{"formula": "free-standing Hf0.5Zr0.5O2 slab (parent phase: monoclinic P21/c, orientation: (-111), cation layers: 6)", "case": "Hf and Zr in alternate planes, bare, doped with 2 Y for Hf and 1 O vacancy per 44 Å² cell, dopants in the outermost cation layer", "xc": "PBEsol on r2SCAN+rVV10 geometries", "remark": "the same calculation in r2SCAN+rVV10 missed its lab check", "yttrium segregation energy with respect to the slab center (negative values favor segregation) [eV per Y]": -1.032}
{"formula": "gas-phase dissociative ionization e⁻ + Mg(vinyl)Cl → MgCl + C2H3⁺ + 2 e⁻", "xc": "CCSD(T)//ωB97X-D3(BJ)", "remark": "not checked against measurements", "thermochemical threshold at 0 K [eV]": 11.70}
{"formula": "bare TiN(100)", "case": "ordered monolayer of the carboxylic acid C3H6O2 (R-COOH → RCOO* + ½ H2, R = ethyl), 3.74 molecules per nm², 1 per cell", "xc": "rev-vdW-DF2", "remark": "this kind of calculation missed its lab check; such changes were mostly too negative", "coating-induced work function change [eV]": 0.07}
{"formula": "gaseous Bi(OMe)2", "case": "name: dimethoxobismuth", "xc": "ωB97M-V//ωB97X-D3(BJ)", "Bi 6p character of the orbital vacated on vertical ionization [%]": 85, "O 2p character of the orbital vacated on vertical ionization [%]": 11, "r.m.s. radius of the orbital that loses an electron on vertical ionisation [angstrom]": 1.8}
{"formula": "aqueous equilibrium [Hf(H2O)8]⁴⁺ ⇌ [Hf(OH)(H2O)7]³⁺ + H⁺", "xc": "ωB97M-V/C-PCM//B3LYP-D4 with no outer waters and a literature proton hydration energy", "remark": "the same calculation in ωB97M-V/SMD missed its lab check", "acid ionization constant (pK_a) at 25 °C": -17.8}
{"formula": "amorphous Hf2Si2O5N2", "case": "reaction Hf-N + HF → Hf-F + H-N of one molecule with one Hf-N bond, at one 2.22 Å bond picked as typical, with the attacked Hf bonded to 3 O and 4 N, and the leaving N to 4 Hf at angles of 94°, 112° and 113° to the bond", "xc": "r2SCAN+rVV10", "remark": "a learned potential made the glass; other bonds change too; the molecule splits at another bond first; the attacked bond doesn't fully break", "ΔZPE of reaction (vs. free molecule + bare glass) [eV]": 0.08}
{"formula": "fluorine incorporated in place of oxygen in the amorphous InGaZnO4 network", "case": "O site whose first coordination shell was In, Zn, In and In at 2.06, 2.16, 2.21 and 2.24 Å, respectively", "xc": "HSE06 (relaxed in HSE06)", "remark": "a learned potential made the glass; not checked against measurements; one site in one model", "V_O filling energy per ½F2 (charge 0 vacant, +1 occupied, εF at the CBM, negative if energy is released) [eV]": -4.02, "V_O filling energy per ½F2 (charge +2 vacant, +1 occupied, εF at the CBM, negative if energy is released) [eV]": -5.11}
{"formula": "the reaction SiF3N(CH3)2* → SiF2N(CH3)2* + F* on Si-terminated tetragonal WSi2(112)", "xc": "optB88-vdW//rev-vdW-DF2", "remark": "not checked against measurements", "ΔrE for separately adsorbed species [eV]": -1.11}
{"formula": "gas-phase dissociative electron attachment e⁻ + InMe2(Me-amd) → InMe2 + Me-amd⁻", "case": "Me-amd: N,N'-dimethylacetamidinato", "xc": "ωB97M-V//ωB97X-D3(BJ)", "remark": "not checked against measurements", "thermochemical threshold at 0 K [eV]": 1.96}
{"formula": "pseudomorphic Ru/fcc-Co(110)", "xc": "r2SCAN+rVV10", "remark": "this method missed its lab check on wetting", "ΔE per atom for adding monolayer 1 from unstrained bulk metal (< 0 for wetting) [eV]": 0.58, "energy cost per atom of growing monolayer 2 from strain-free bulk metal [eV]": 0.45, "energy cost per atom of growing monolayer 3 from strain-free bulk metal [eV]": 0.68, "Δγ = (EML/sub − E_sub − N E_bulk)/A [J m⁻²]": 1.07, "cohesive energy per atom of the first monolayer on the substrate, including film–substrate bonding, vs. free atoms (positive = bound) [eV]": 6.09, "subsurface burial energy of the first monolayer, per atom (negative if burial is favored) [eV]": 0.04}
{"formula": "loss of one H atom from adsorbed CH3CH to the Cu(111) surface, leaving CH2CH* and H*", "xc": "optB88-vdW//rev-vdW-DF2", "remark": "not checked against measurements", "ΔrE for separately adsorbed species [eV]": 0.16}
{"formula": "wet-etch step in which aqueous OH⁻ breaks the Si-O bond of the SiO2 cluster model Si(OH)3-OSi(OH)3", "case": "associative pathway, 2 additional explicit waters, etchant concentration 1 mol/L", "xc": "ωB97M-V/SMD//B3LYP-D4", "remark": "this method missed its lab check", "Gibbs free energy barrier at 25 °C (largest rise from the reactants or any preceding minimum) [kJ/mol]": 44.0, "per-bond log10 TST rate (rate in s⁻¹) for 1 M etchant at T = 25 °C": 5.1}
{"formula": "the aqueous equilibrium [PbCl(H2O)3]⁺ + Cl⁻ ⇌ [PbCl2(H2O)] + 2 H2O", "xc": "ωB97M-V/C-PCM//B3LYP-D4 with no outer waters", "remark": "the same calculation in ωB97M-V/SMD missed its lab check", "common logarithm of the equilibrium binding constant at 25 °C": 6.7}
{"formula": "hydroxylated monoclinic ZrO2(-111), with 4.5 bridging OH per nm²", "case": "reaction [C2H5O]* + Ru(EtCp)2 → EtCp* + [C2H5O]Ru(EtCp) (Ru(EtCp)2 = bis(ethylcyclopentadienyl)ruthenium) at a full inhibitor layer of ethanol (bound by EtOH + OH* → C2H5O* + H2O; 4.5 per nm²), less one molecule per cell,, 1.33 nm² cell", "xc": "optB88-vdW//r2SCAN+rVV10", "remark": "not checked against measurements; the separated products may be too high", "reaction energy to the fully separated products, referenced to the separated reactants [eV]": 2.79}
{"formula": "Σ61 (650)[001] symmetric tilt grain boundary in fcc Al", "xc": "DFT (r2SCAN)", "remark": "not checked against measurements", "work of separation, W_sep [J m⁻²]": 1.85}
{"formula": "reaction SiFClBrI(g) → SiClBrI(g) + F(g)", "xc": "CCSD(T)//ωB97X-D3(BJ)", "remark": "not checked against measurements", "BDE(0 K) [eV]": 6.43}